At the SOGGA11 level, F1 H2 Mg1 Rb1 [P4/mmm] (+1.5% uniaxial strain along [110]) shows a lowest optical phonon at the zone centre (negative if imaginary) of 107.9 cm⁻¹, a mean electronic relative permittivity of 2.916 and a long-wavelength refractive index (mean over directions) of 1.708.
At the PBEsol level, AuO [P42/mmc] shows a lowest optical phonon at the zone centre (negative if imaginary) of 104.0 cm⁻¹.